Computed values

| Formula | System | Theory | Remark | Enthalpy at 298 K relative to the separated reactants [kJ/mol] |
|---|---|---|---|---|
| product-side complex on the gas-phase ligand-exchange pathway from RhCl(PF3)2 + Al(CH3)3 to Rh(CH3)(PF3)2 + Al(CH3)2Cl | spin singlet | r2SCAN-D4//ωB97X-D3(BJ) | not checked against measurements | -187.8 |